{"formula": "interstitial H near the HfO2/Ga-terminated GaAs(001) interface", "case": "0.1 Å into the amorphous HfO2 from interface 2, the lower cation-terminated (001) face of GaAs against HfO2, bonded to 1 O at charge +1, bonded to 1 Ga + 1 Hf at charge -1", "xc": "HISS", "remark": "one site in one model; the H stays a proton, with its electrons on the stack's own atoms; the same calculation in HSE06 missed its lab check", "effective correlation energy U (charge 0) [eV]": -0.97}
{"formula": "gaseous Co(CO)(NO)(py)", "case": "name: carbonyl(nitrosyl)(pyridine)cobalt", "xc": "ωB97M-V//ωB97X-D3(BJ)", "remark": "spin-contaminated", "C 2p share of the extra electron's orbital in the relaxed anion [%]": 68, "N 2p share of the extra electron's orbital in the relaxed anion [%]": 22, "Co 3d share of the extra electron's orbital in the relaxed anion [%]": 5, "share of the extra electron's orbital in the relaxed anion that lies outside the free atoms' occupied shells [%]": 4, "root-mean-square radius of the extra electron's orbital in the relaxed anion [Å]": 2.1}
{"formula": "GaP", "case": "(H_i + Zn_Ga) complex, charge 0, atom: P with 1 Zn at 2.29 Å and 3 Ga at 2.34 to 2.35 Å, 2.3 Å from the defect", "xc": "DFT (r2SCAN)", "Bader charge of P (ground state) [e]": -0.81, "change in the Bader charge of P (from the perfect crystal) [e]": -0.01}
{"formula": "ferroelectric orthorhombic HfO2", "case": "(Ta_Hf + Si_Hf) complex, lowest formation energy configuration for each q", "xc": "DFT (r2SCAN)", "remark": "not checked against measurements", "relaxation volume (charge +1, Fermi level at the valence band top) [Å³]": -2.6, "relaxation volume (charge +1, Fermi level at the conduction band bottom) [Å³]": -0.8, "slope of the formation energy with tensile biaxial strain in the (001) plane (charge +1, Fermi level at the valence band top) [meV/%]": -50, "slope of the formation energy with tensile strain under uniaxial stress along [100] (charge +1, Fermi level at the valence band top) [meV/%]": -94}
{"formula": "the reaction chd* → cyclo[CH2CHCHCHCHCH]* + H* on Ru(0001) precovered with 2.9 PF3 per nm²", "case": "1.02 nm² cell, chd: 1,3-cyclohexadiene", "xc": "harmonic transition-state theory on rev-vdW-DF2", "remark": "this method missed its lab check on clean surfaces' barriers; may be too fast, as any rise to the separated fragments isn't counted", "log10 of the forward rate constant in s⁻¹ (200 °C)": 13.0, "log10 of the forward rate constant in s⁻¹ (300 °C)": 13.1, "log10 of the forward rate constant in s⁻¹ (400 °C)": 13.1}
{"formula": "Si", "case": "(Se_Si + Pt_Si) complex, total spin moment of 1 μB in the +1 charge state and 2 μB in the 0 charge state", "xc": "DD-r2SCAN", "remark": "the spin is unsure", "transition level above valence band (+1/0) [eV]": 0.67, "transition level below conduction band (+1/0) [eV]": 0.47}
{"formula": "reaction Ir(hfac)(CO)2(g) + 9/7 (CH3)3CNH2(g) → Ir(s) + 24/7 C2H2(g) + 9/7 HCN(g) + 4 CO(g) + 1/2 H2(g) + 6 HF(g)", "case": "hfac: hexafluoroacetylacetonate", "xc": "optB88-vdW//rev-vdW-DF2", "remark": "this method missed its lab check, putting depositions too far uphill", "electronic reaction energy [eV]": 12.74, "reaction free energy with each gas at 1 bar (200 °C) [eV]": 2.06, "reaction free energy with each gas at 1 bar (300 °C) [eV]": 0.08, "reaction free energy with each gas at 1 bar (400 °C) [eV]": -1.91}
{"formula": "GaAs", "case": "(V_As + Zn_Ga) complex, charge +1, spin 1/2, about Cs symmetry, nucleus: As with 4 Ga at 2.45 to 2.46 Å, 6.19 Å from the atom with the most spin", "xc": "DD-PBE0 on HSE06 geometries", "remark": "this charge is never the stable one; the sign means little, as η is near 1", "quadrupole coupling eQVzz/h of ⁷⁵As [MHz]": -4.65}
{"formula": "SiO2-covered Si(001)", "case": "added P atom (bonded to 4 Si at 2.33 to 2.36 Å; 3.7 Å into the Si from the interface) at P on Si's site with added H (charge +2; 2.7 Å into the Si from the interface) in a stack", "xc": "r2SCAN ΔSCF on HSE06 geometries", "remark": "atoms' shifts narrowly missed their lab check; one small model of the interface", "core-level P 2p3/2 binding energy (from the valence band maximum of Si, calibrated to one measured line) [eV]": 130.62}
{"formula": "an interstitial N2 molecule in amorphous In-Zn oxide (In:Zn = 1:3)", "xc": "hybrid DFT (HSE06)", "remark": "a learned potential made the glass; not checked against measurements; a lower hop is often missed; one hop doesn't show how mobile it is; the sites that gave a value needn't be typical", "standard deviation over sites beside voids of the lowest single-hop barrier (charge 0, N2 moves to another place) [eV]": 0.37}
{"formula": "clean Ni(111) surface", "case": "C atom (in C6H5CoO; bonded to H, 2 C and Co; one of 5 alike) of the adsorbed product of the step CoCp(CO)2 → Co(C5H5)(CO)* + CO*, coverage 1.20 × 10¹⁴ cm⁻²", "xc": "r2SCAN ΔSCF on r2SCAN+rVV10 geometries", "remark": "its lab check passed, but had no case like this; the product may have lower forms", "core-level C 1s binding energy (from the Fermi level, calibrated to one measured line) [eV]": 284.01}
{"formula": "polar o-Hf0.5Zr0.5O2 with 3.12% of the cations replaced by Sr and 1.56% of the O sites left vacant as compensation", "case": "(001) film, -3% biaxial strain, Zr16Hf15SrO63 SQS cell, homogeneous polarization switching via Pbcm with O crossing the cation planes", "xc": "DFT (LDA)", "remark": "the same calculation in r2SCAN+rVV10 missed its lab check; real films switch at far lower fields", "intrinsic coercive field from the path's steepest slope (forward) [MV/cm]": 18.2, "intrinsic coercive field from the path's steepest slope (backward) [MV/cm]": 21.2}
{"formula": "uncovered (110) surface of SnO2 with the rutile structure", "case": "ordered monolayer of the alcohol C12H26O (R-OH → RO* + H*, R = dodecyl, H* on a surface anion), 4.66 molecules/nm², 2 per cell", "xc": "optB88-vdW on rev-vdW-DF2 geometries", "remark": "this kind of calculation missed its lab check; sensitive to the slab's thickness; such changes were mostly too negative; protons moved, so the layer isn't quite the equation's product", "change in work function on coating (the step in the vacuum level, with no band bending) [eV]": -2.13}
{"formula": "the aqueous equilibrium [Co(C2H4NO2)2(H2O)2] + C2H4NO2⁻ ⇌ [Co(C2H4NO2)3]⁻ + 2 H2O", "case": "ligand, in any protonation state: glycinate", "xc": "ωB97M-V/SMD//B3LYP-D4 with no outer waters", "remark": "this method missed its lab check; the method's mean absolute error on like measurements is 9.3 log units", "log10 of the binding constant at 25 °C": 9.4, "standard Gibbs energy of reaction at 25 °C [kJ/mol]": -53.5}
{"formula": "the aqueous equilibrium [MoO2(C2HO4)2(H2O)] ⇌ [MoO2(C2H2O4)(C2O4)(OH)]⁻ + H⁺", "case": "ligand, in any protonation state: oxalate", "xc": "ωB97M-V/C-PCM//B3LYP-D4 with no outer waters and a literature proton hydration energy", "remark": "the same calculation in ωB97M-V/SMD missed its lab check", "pKa at 25 °C": -9.0}
{"formula": "non-crystalline InGaZnO4 formed by cooling at 3 kelvin per picosecond", "case": "Ga atom (neighbours O at 1.81, 1.93, 1.99 and 2.32 Å; H at 1.68 Å; nearest metal Zn at 3.10 Å; 1.68 Å from the defect) at an O vacancy holding one H (charge 0; as H on metal; the missing O was bonded to 3 Ga; nearest metals Ga at 1.7 Å, Ga at 1.9 Å, Ga at 2.2 Å, Ga at 3.0 Å and Zn at 3.4 Å)", "xc": "DFT (r2SCAN)", "remark": "a learned potential made the glass; this form is never the stable one in HSE06", "net s spin on the atom (in its PAW sphere) [electrons]": 0.025, "net p spin on the atom (in its PAW sphere) [electrons]": 0.040, "net d spin on the atom (in its PAW sphere) [electrons]": 0.009}
{"formula": "bare Mo(110)", "case": "C atom (bonded to 2 H, N and C, and to Mo of the surface) of intact adsorbed Hf(NEt2)4, coverage 0.65 per nm²", "xc": "r2SCAN+rVV10", "bond length C-H [Å]": 1.12, "bond length C-N [Å]": 1.47, "bond length C-C [Å]": 1.53, "bond length C-Mo (to the surface) [Å]": 2.66, "height above the adsorbate-free surface's top heavy atom [Å]": 2.6}
{"formula": "a-In–Ga–Zn–O with cation ratio In:Ga:Zn = 1:3:6", "case": "O atom (bonded to 1 In and 3 Zn at 1.98 to 2.14 Å), pristine, quenched model 5", "xc": "DFT (r2SCAN)", "remark": "such values missed their lab check; a learned potential made the glass", "quadrupole coupling C_Q of ¹⁷O [MHz]": -3.56, "field-gradient asymmetry η": 0.40}
{"formula": "(2×1) Ge(100) with one hydrogen atom chemisorbed on each atom of the surface dimers", "case": "etch step (*Ge)Ge(OH)3 + H2O(g) + NH3(g) → *GeH + Ge(OH)4(g) + NH3(g) (H2O breaking the last Ge-Ge back bond, with NH3 as the proton's relay; once the site has reacted with 2 H2O), 1.28 nm² surface cell", "xc": "HSE06-D3(BJ)//r2SCAN+rVV10 with a ωB97M-V cluster correction", "remark": "r2SCAN+rVV10 missed its lab check on barriers", "activation barrier (from the adsorbed state) [eV]": 1.08, "transition-state energy (relative to the separated reactants) [eV]": 0.13, "overall barrier (largest rise from any state to a later one, desorption included) [eV]": 1.21}
{"formula": "β-Si3N4(10-10) with 4.5 NH2 and 4.5 NH per nm², after F-for-NH2 exchange at 3.0 per nm²", "case": "reaction NH2(surface) + 1/2 F2(g) → F(surface) + 1/2 N2(g) + H2(g), 1.32 nm² surface cell", "xc": "HSE06//r2SCAN+rVV10", "remark": "not checked against measurements", "mean reaction energy (from zero up to this coverage) [eV]": -2.88}
{"formula": "reactant complex of the gas-phase abstraction Ru(C6H6)(chd) + Br → Ru(cyclo[CH2CHCHCHCHCH])(C6H6) + HBr", "case": "doublet; chd: 1,3-cyclohexadiene", "xc": "r2SCAN-D4//ωB97X-D3(BJ)", "remark": "not checked against measurements", "enthalpy at 298 K relative to the separated reactants [kJ/mol]": -133.5}
{"formula": "gas-phase dissociative ionization e⁻ + Cr(CO)4(SMe2) → Cr(CO)4 + Me2S⁺ + 2 e⁻", "xc": "ωB97M-V//ωB97X-D3(BJ)", "remark": "not checked against measurements", "thermochemical threshold energy at 0 K [eV]": 9.97}
{"formula": "a shorted capacitor of polar (Pca21) Hf0.5Zr0.5O2 (001) between Mo(110) electrodes", "case": "8 cation planes thick, ordered alloy, bcc Mo strained to fit the film, abrupt single-domain model, polarization counted from cubic fluorite, with 1 O added for each outermost cation at its top interface, at the bottom electrode", "xc": "PBEsol on r2SCAN+rVV10 geometries", "remark": "the same calculation in r2SCAN+rVV10 missed its lab check; includes any change in the interface's bonding", "change in the electron barrier on polarization switching (pointing away from the electrode minus toward it) [eV]": 0.08}
{"formula": "SiH(OH)2-H in aqueous solution", "case": "reactant, before attack at the bond written as a dash", "xc": "ωB97M-V/SMD//B3LYP-D4", "Si-H Wiberg bond order (bond to the leaving group)": 0.87, "intrinsic atomic orbital charge on the central Si [e]": 1.41, "intrinsic atomic orbital charge on the leaving H [e]": -0.22, "HOMO energy [eV]": -11.205, "LUMO energy (may be a diffuse state) [eV]": 0.909}
{"formula": "gaseous InEt2Cl", "case": "name: chlorodiethylindium", "xc": "binary-encounter-Bethe (BEB) theory on G0W0 levels//ωB97X-D3(BJ)", "remark": "not checked against measurements", "total electron-impact ionization cross section at 70 eV [Å²]": 20.5, "total electron-impact ionization cross section at 100 eV [Å²]": 19.8, "total electron-impact ionization cross section at 200 eV [Å²]": 15.6, "total electron-impact ionization cross section at 500 eV [Å²]": 9.22, "total electron-impact ionization cross section at 1000 eV [Å²]": 5.61}
{"formula": "single interstitial Nb atom in a-Ru37Ta37N26", "case": "relaxed from the largest voids, site-averaged", "xc": "PBEsol on r2SCAN geometries", "remark": "the same calculation in r2SCAN missed its lab check; a learned potential made the glass; single hops understate the barrier to diffusion", "barrier of the easiest single hop [eV]": 1.80, "solution energy at the easiest hop's saddle (against bulk Nb) [eV]": 1.61}
{"formula": "amorphous Ga-Zn oxide (Ga:Zn = 1:5)", "case": "Zn atom (bonded to 4 O; 3.84 Å from the defect) at an O vacancy holding one H (charge +1; as H on metal; the missing O was bonded to 1 Ga and 2 Zn; nearest metals Zn at 1.7 Å, Zn at 1.9 Å, Ga at 2.4 Å, Zn at 2.8 Å and Zn at 2.8 Å)", "xc": "HSE06 on r2SCAN geometries", "remark": "such values missed their lab check; a learned potential made the glass", "quadrupole coupling C_Q of ⁶⁷Zn [MHz]": -16.2}
{"formula": "diamond (C)", "case": "(V_C + V_C) complex, charge -1, spin 1/2, about Cs symmetry, nucleus: C with 4 C at 1.54 to 1.55 Å, 5.3 Å from the atom with the most spin, mean of 2 alike", "xc": "hybrid DFT (HSE06)", "remark": "may be spin-contaminated", "principal ¹³C hyperfine value (smallest in size) [MHz]": -23.7, "principal ¹³C hyperfine value (middle in size) [MHz]": -24.0, "principal ¹³C hyperfine value (largest in size) [MHz]": -35.7, "core-polarization part of the isotropic ¹³C hyperfine coupling [MHz]": 3.78}
{"formula": "hexagonal Pd2Si", "sg": "P-62m, No. 189", "case": "self-supporting film (orientation (11-20), thickness 0.32 nm), thickness: 5 atomic layers, non-equivalent faces, top termination: Pd, cut 0.44 Å above the next Pd layer, T = 300 K, J ∥ [1-100]", "xc": "RPBE on rescaled r2SCAN geometries", "remark": "not checked against measurements", "ballistic conductance per width (Fermi level shifted by -0.1 eV) [G₀/nm]": 1.35, "ballistic conductance per width (Fermi level shifted by +0.1 eV) [G₀/nm]": 2.05}
{"formula": "bare GaN(10-10)", "case": "ordered monolayer of the thiol C12H10S (R-SH → RS* + H*, R = biphenyl-4-yl, H* on a surface anion)", "xc": "rev-vdW-DF2", "remark": "not checked against measurements; a small difference, which magnifies errors", "reaction energy per added molecule (on going from 2.43 to 3.04 per nm², negative if favourable) [eV]": -3.2, "reaction energy per added molecule (on going from 3.04 to 4.06 per nm², negative if favourable) [eV]": -3.2}
{"formula": "gaseous Si(NC4H8)", "case": "name: (pyrrolidino)silicon", "xc": "binary-encounter-Bethe (BEB) theory on G0W0 levels//ωB97X-D3(BJ)", "remark": "not checked against measurements", "total electron-impact ionization cross section at 8 eV [Å²]": 0.415, "total electron-impact ionization cross section at 10 eV [Å²]": 1.02, "total electron-impact ionization cross section at 12 eV [Å²]": 1.97, "total electron-impact ionization cross section at 15 eV [Å²]": 3.99, "total electron-impact ionization cross section at 20 eV [Å²]": 7.71, "total electron-impact ionization cross section at 30 eV [Å²]": 12.9}
{"formula": "decomposition of adsorbed Al(Me-amd)Cl to adsorbed AlCl and adsorbed Me-amd on RuAl(110) terminated by both Al and Ru", "case": "Me-amd: N,N'-dimethylacetamidinate", "xc": "RPBE//rev-vdW-DF2", "remark": "this method puts whole depositions too far uphill", "reaction energy (each species adsorbed separately) [eV]": -0.01}